First-principles data

Mn$_3$Zn$_2$Ge$_5$ (Cmcm) / DFT (r2SCAN) / density 6.32 g/cm³ / energy above competing phases 52 meV/atom / cohesive energy 3.25 eV/atom / states at Fermi level 0.29 per eV per atom
ScAlP2 (P3m1) / r2SCAN+rVV10 / density 2.84 g/cm³ / energy above competing phases 27 meV/atom / cohesive energy 4.95 eV/atom / states at Fermi level 0.09 per eV per atom
K3DyF6 (P6_3/mmc, #194) / DFT (r2SCAN) / density 3.03 g/cm³ / energy above competing phases 219 meV/atom
ZrOSe (P4/nmm) / r2SCAN+rVV10 / density 6.92 g/cm³ / energy above competing phases 20 meV/atom / cohesive energy 6.51 eV/atom
LiY$_2$Cr$_3$O$_6$(CO$_3$)$_2$ (P-1) / DFT (r2SCAN) / density 4.16 g/cm³ / energy above competing phases 34 meV/atom / cohesive energy 6.02 eV/atom
TaSe$_5$ (P2$_1$), no spin / r2SCAN+rVV10 / density 5.98 g/cm³ / cohesive energy 4.07 eV/atom / states at Fermi level 0.352 per eV per atom
ScIrSb (F-43m) / DFT (r2SCAN) / density 9.49 g/cm³ / cohesive energy 5.54 eV/atom / states at Fermi level 0.821 per eV per atom
9R-barium ruthenate (R-3m) / DFT (r2SCAN) / density 6.89 g/cm³ / energy above competing phases -25 meV/atom / cohesive energy 5.41 eV/atom / states at Fermi level 0.19 per eV per atom
Fe$_2$AlSb (P2$_1$) / r2SCAN+rVV10 / density 7.36 g/cm³ / energy above competing phases 285 meV/atom / cohesive energy 3.98 eV/atom / states at Fermi level 0.33 per eV per atom
Ca3AsP (Pnma) / DFT (r2SCAN) / density 2.88 g/cm³ / energy above competing phases -10 meV/atom / cohesive energy 3.87 eV/atom
Hf$_2$TiO$_5$ (P1) / r2SCAN+U / density 8.18 g/cm³
SrTa$_3$O$_4$ (C2/m) / DFT (r2SCAN) / density 9.98 g/cm³ / energy above competing phases 59 meV/atom / cohesive energy 7.14 eV/atom / states at Fermi level 0.33 per eV per atom